LDA (SIESTA, unrelaxed, basis: double-ζ polarised) predicts that a Σ3(112) Mo grain boundary co-doped with O at interstitial position 1 and S on the large-volume Mo site (3-fold cell) has a specific resistance γR of 0.9142 fΩ m². PET-MAD (a learned potential) gives a (10-15) grain boundary in ruthenium with sulfur occupying interstitial position 1 a GB segregation energy E_seg per defect of -1.30 eV, a γGB of 1.04 J m⁻² and a GB expansion eGB of 0.469 Å. PET-MAD (a learned potential) predicts that the Ru (10-13) grain boundary with substitutional O at the loose site and substitutional S at the tight site has a GB segregation energy E_seg per defect of -0.463 eV, a γGB of -0.0436 J m⁻² and a GB expansion eGB of 1.15 Å. PET-MAD (a learned potential, unrelaxed) predicts that Sn for Si in the film (site 2, with 4 Ti and 4 Si as neighbours) at a contact of amorphous Ti0.50Si0.50 on Si, sample 3 has a segregation energy ΔE_seg vs. bulk of 0.41 eV. r2SCAN (our DFT code) predicts that oxygen on the (111) face of nickel subjected to +8% strain has an adsorption energy E_ads of O at 1/4 monolayer of -2.80 eV, an energy of adsorption of additional oxygen from 1/4 up to 1/2 monolayer coverage of -2.38 eV, a differential adsorption energy of oxygen on going from 1/2 to 1 monolayer of -0.969 eV and a perpendicular stretch frequency ν⊥ of O adatoms at 1/4 ML of 375 1/cm. PET-MAD (a learned potential) predicts that the vacancy-containing Σ3(111) Cu grain boundary (large-volume atomic site vacant) has a GB segregation energy E_seg per defect of -1.19 eV and a GB expansion eGB of -0.000267 Å. PET-MAD (a learned potential) gives Ge migration along the O–Sn–O path (Sn replacing Si⁴⁺) at the Si(110)/SiO2 interface under +4.0% strain (model A, around site 12, Si–O–Si angles of 131° and 129°) a reaction energy of the hop of 0.370 eV and a diffusion barrier of 1.20 eV. BEEF-vdW (Quantum ESPRESSO, free layers: 2, k points: 12, layers: 4) gives O_ads on Cu(111) covered with one monolayer of Ni an adsorption energy E_ads of O at 1/4 monolayer of -2.58 eV, an energy of adsorption of additional oxygen from 1/4 up to 1/2 monolayer coverage of -1.53 eV, a differential adsorption energy of oxygen on going from 1/2 to 1 monolayer of -0.14 eV and a change in work function at a coverage of 1/4 monolayer of 0.69 eV.